First-principles data

We ran r2SCAN molecular dynamics on one impact of a neutral 25 eV Ar atom on Cl-exchanged α-quartz SiO2(0001) (9.7 geminal silanols per nm², 6.3 OH→Cl exchanges per nm²) (incident along the normal, on a line that passes 1.52 Å from Cl 0.7 Å above the top and 1.33 Å from O 2.2 Å below the top, slab at 0 K, depths below the host's highest atom, negative above it) (remark: one trajectory, not a mean) and found that its depth of the projectile (at 478.9 fs) is -3.13 Å.
We ran r2SCAN molecular dynamics on one impact of a neutral 25 eV Br atom on bare Si(100) p(2x2) slab with tilted dimers (incident along the normal, on a line that passes 1.79 Å from Si at the top and 0.84 Å from Si 1.4 Å below the top, slab at 0 K, depths below the host's highest atom, negative above it) (remark: one trajectory, not a mean) and found that its depth of the projectile (at 1.1 fs) is -3.51 Å, its depth of the projectile (at 9.1 fs) is -2.88 Å, its depth of the projectile (at 17 fs) is -2.25 Å, its depth of the projectile (at 24.8 fs) is -1.62 Å, its depth of the projectile (at 32.6 fs) is -0.99 Å and its depth of the projectile (at 38.5 fs) is -0.54 Å.
When one impact of a neutral 50 eV Ar atom on NH2/NH-terminated β-Si3N4(0001) (6.0 and 6.0 nm⁻², respectively) (incident along the normal, aimed at a point 0.1 Å from the highest Si atom, on a line that passes 0.52 Å from H 0.9 Å above the top and 0.98 Å from N at the top, slab at 0 K, depths below the host's highest atom, negative above it) is calculated with r2SCAN molecular dynamics (remark: one trajectory, not a mean), the depth of the projectile (at 0.8 fs) is -3.78 Å, the depth of the projectile (at 5 fs) is -3.13 Å, the depth of the projectile (at 9.2 fs) is -2.48 Å, the depth of the projectile (at 13.4 fs) is -1.84 Å, the depth of the projectile (at 17.9 fs) is -1.22 Å and the depth of the projectile (at 23.2 fs) is -0.60 Å.
When one impact of a neutral 50 eV Ar atom on Si0.5Ge0.5(100)-(2×1):Cl surface with one Cl bonded to each dimer atom (incident at 75° from the normal, on a line that passes 1.96 Å from Cl 2.0 Å above the top and 1.78 Å from Cl 1.9 Å above the top, slab at 0 K, depths below the host's highest atom, negative above it) is calculated with r2SCAN molecular dynamics (remark: one trajectory, not a mean), the depth of the projectile (at 25.9 fs) is -4.47 Å, the depth of the projectile (at 30.1 fs) is -4.30 Å, the depth of the projectile (at 39.4 fs) is -3.98 Å, the depth of the projectile (at 51.4 fs) is -3.76 Å, the depth of the projectile (at 81.6 fs) is -3.74 Å and the depth of the projectile (at 112 fs) is -4.37 Å.